We ran HSE06 + transition-state theory with a kT/h prefactor on an interfacial Si dangling bond with two Si and one Ge neighbours at HfO2/SiO2 on Si0.75Ge0.25(001) coherently strained to Si (0.4 Å into the Si0.75Ge0.25 from interface 1, the upper (001) face of Si0.75Ge0.25 against SiO2, total charge 0, reaction: Si-H → H in one of that atom's back bonds) (remark: one path at one site in one model; this method missed its lab check) and found that its order of magnitude, log10(k/s⁻¹), of the forward rate with zero-point vibrational energy correction at 125 °C is -8.0, its order of magnitude, log10(k/s⁻¹), of the forward rate with zero-point vibrational energy correction at 400 °C is 0.8, its log10 kr (s⁻¹, ZPE-corrected, T = 125 °C) is 9.5 and its log10 kr (s⁻¹, ZPE-corrected, T = 400 °C) is 11.1.
When a Si dangling bond (backed by two C and one N) near the interface of nitrided SiO2 on 4H-SiC(11-20) (0.6 Å into the 4H-SiC from interface 1, total charge 0, reaction: Si-H + NH3 → Si-NH2 + H2) is calculated with r2SCAN + transition-state theory with a kT/h prefactor (remark: one path at one site in one model; not checked against measurements), the order of magnitude, log10(k/s⁻¹), of the forward rate with zero-point vibrational energy correction at 125 °C is -31.0, the order of magnitude, log10(k/s⁻¹), of the forward rate with zero-point vibrational energy correction at 400 °C is -12.9, the log10 kr (s⁻¹, ZPE-corrected, T = 125 °C) is -42.1 and the log10 kr (s⁻¹, ZPE-corrected, T = 400 °C) is -19.4.
We ran RPBE + transition-state theory with a kT/h prefactor on a near-interface Si dangling bond with three O back-bonds at SiO2/Si-strained Si0.75Ge0.25(001) (3.6 Å into the amorphous SiO2 from interface 2, total charge 0, reaction: Si-H + HCl → Si-Cl + H2) (remark: one path at one site in one model; not checked against measurements) and found that its order of magnitude, log10(k/s⁻¹), of the forward rate with zero-point vibrational energy correction at 125 °C is -4.6, its order of magnitude, log10(k/s⁻¹), of the forward rate with zero-point vibrational energy correction at 400 °C is 2.8, its log10 kr (s⁻¹, ZPE-corrected, T = 125 °C) is -10.5 and its log10 kr (s⁻¹, ZPE-corrected, T = 400 °C) is -0.7.
When an O vacancy near the interface of nitrided SiO2 on Si(001) (0.2 Å into the amorphous SiO2 from interface 1, total charge 0, reaction: Si-Si + H2 → Si-H + H-Si) is calculated with r2SCAN+rVV10 + transition-state theory with a kT/h prefactor (remark: one path at one site in one model; an end point may not be fully relaxed; not checked against measurements), the order of magnitude, log10(k/s⁻¹), of the forward rate with zero-point vibrational energy correction at 125 °C is -4.2, the order of magnitude, log10(k/s⁻¹), of the forward rate with zero-point vibrational energy correction at 400 °C is 3.0, the log10 kr (s⁻¹, ZPE-corrected, T = 125 °C) is -7.3 and the log10 kr (s⁻¹, ZPE-corrected, T = 400 °C) is 1.2.
When an O vacancy near the interface of amorphous SiO2 on amorphous InGaZnO4 (model 2) (0.5 Å into the amorphous InGaZnO4 from interface 2, total charge 0, reaction: among the atoms of the O vacancy + H2, a step that breaks In-Si, Zn-O and H-H and forms In-O, In-O, In-O, In-H, Zn-O, Zn-O and Si-H) is calculated with r2SCAN+rVV10 + transition-state theory with a kT/h prefactor (remark: one path at one site in one model; a more direct path may be much lower; not checked against measurements), the order of magnitude, log10(k/s⁻¹), of the forward rate with zero-point vibrational energy correction at 125 °C is -1.4, the order of magnitude, log10(k/s⁻¹), of the forward rate with zero-point vibrational energy correction at 400 °C is 4.6, the log10 kr (s⁻¹, ZPE-corrected, T = 125 °C) is -13.6 and the log10 kr (s⁻¹, ZPE-corrected, T = 400 °C) is -2.5.
When a Ge dangling bond (backed by three O) near the interface of GeO2 on Ge(001) (3.7 Å into the amorphous GeO2 from interface 2, total charge 0, reaction: Ge-H + H′2 → Ge-H′ + HH′) is calculated with r2SCAN+rVV10 + transition-state theory with a kT/h prefactor (remark: one path at one site in one model; not checked against measurements), the order of magnitude, log10(k/s⁻¹), of the forward rate with zero-point vibrational energy correction at 125 °C is -27.0 and the order of magnitude, log10(k/s⁻¹), of the forward rate with zero-point vibrational energy correction at 400 °C is -10.5.
When Si dangling bond back-bonded to two Si and one O near the interface of the HfO2/SiO2/Si(001) stack (0.6 Å into the Si from interface 1, the upper (001) face of Si against SiO2, total charge 0, reaction: Si• + H2 → Si-H + H) is calculated with HISS + transition-state theory with a kT/h prefactor (remark: one path at one site in one model; the released atom ends up bonded, not free; the same calculation in HSE06 missed its lab check), the order of magnitude, log10(k/s⁻¹), of the forward rate with zero-point vibrational energy correction at 125 °C is -2.7, the order of magnitude, log10(k/s⁻¹), of the forward rate with zero-point vibrational energy correction at 400 °C is 3.9, the log10 kr (s⁻¹, ZPE-corrected, T = 125 °C) is 3.9 and the log10 kr (s⁻¹, ZPE-corrected, T = 400 °C) is 7.8.
We ran HISS + transition-state theory with a kT/h prefactor on host Zn-O bond close to the interface of an amorphous HfO2 film on amorphous InGaZn4O7 (0.2 Å into the amorphous HfO2 from interface 1, total charge 0, reaction: Zn-O + H2 → Zn-H + H-O) (remark: one path at one site in one model; an end point may not be fully relaxed; the reactants have a lower arrangement; not checked against measurements) and found that its order of magnitude, log10(k/s⁻¹), of the forward rate with zero-point vibrational energy correction at 125 °C is 10.6 and its order of magnitude, log10(k/s⁻¹), of the forward rate with zero-point vibrational energy correction at 400 °C is 11.8.
When a near-interface As dangling bond back-bonded to one Al, one Ga and one In in Al2O3/As-terminated In0.5Ga0.5As(001) (1.1 Å into the In0.5Ga0.5As from interface 1, the upper As-terminated (001) face of In0.5Ga0.5As against Al2O3, total charge -1, reaction: As-H + H in a bond of the channel → bare As + H2) is calculated with r2SCAN + transition-state theory with a kT/h prefactor (remark: one path at one site in one model; the bonds that change differ from those named; the H2 is bound to the site; not checked against measurements), the order of magnitude, log10(k/s⁻¹), of the forward rate with zero-point vibrational energy correction at 125 °C is -3.1 and the order of magnitude, log10(k/s⁻¹), of the forward rate with zero-point vibrational energy correction at 400 °C is 3.7.
When host Si-O bond close to the interface of an amorphous HfO2 film on amorphous SiO2 (1.3 Å into the amorphous SiO2 from interface 1, total charge 0, reaction: Si-O + H2 → Si-H + H-O) is calculated with r2SCAN+rVV10 + transition-state theory with a kT/h prefactor (remark: one path at one site in one model; not checked against measurements), the order of magnitude, log10(k/s⁻¹), of the forward rate with zero-point vibrational energy correction at 125 °C is -38.0 and the order of magnitude, log10(k/s⁻¹), of the forward rate with zero-point vibrational energy correction at 400 °C is -17.0.
We ran HISS + transition-state theory with a kT/h prefactor on O vacancy near the amorphous Al2O3/amorphous In3GaZn2O8 interface (1.3 Å into the amorphous Al2O3 from interface 1, total charge +1, reaction: H in the O vacancy → the vacancy + H on a nearby anion) (remark: one path at one site in one model; an end point may not be fully relaxed; the reactants have a lower arrangement; not checked against measurements) and found that its order of magnitude, log10(k/s⁻¹), of the forward rate with zero-point vibrational energy correction at 125 °C is -7.4 and its order of magnitude, log10(k/s⁻¹), of the forward rate with zero-point vibrational energy correction at 400 °C is 1.1.
When a Si DB backed by three C atoms near the 4H-SiC(0001)/Al2O3 interface (0.8 Å into the 4H-SiC from interface 1, the Si face, (0001), of 4H-SiC against Al2O3, total charge 0, reaction: Si-H → bare Si + H in a nearby bond) is calculated with HISS + transition-state theory with a kT/h prefactor (remark: one path at one site in one model; the bonds that change differ from those named; the same calculation in HSE06 missed its lab check), the order of magnitude, log10(k/s⁻¹), of the forward rate with zero-point vibrational energy correction at 125 °C is -43.9, the order of magnitude, log10(k/s⁻¹), of the forward rate with zero-point vibrational energy correction at 400 °C is -20.5, the log10 kr (s⁻¹, ZPE-corrected, T = 125 °C) is 7.8 and the log10 kr (s⁻¹, ZPE-corrected, T = 400 °C) is 10.1.
We ran r2SCAN+rVV10 + transition-state theory with a kT/h prefactor on host In-O bond close to the interface of an amorphous Al2O3 film on amorphous InGaZnO4 (3.3 Å into the amorphous InGaZnO4 from interface 2, total charge 0, reaction: In-O + H2 → In-H + H-O) (remark: one path at one site in one model; may include a change elsewhere in the stack; not checked against measurements) and found that its order of magnitude, log10(k/s⁻¹), of the forward rate with zero-point vibrational energy correction at 125 °C is -0.2 and its order of magnitude, log10(k/s⁻¹), of the forward rate with zero-point vibrational energy correction at 400 °C is 5.4.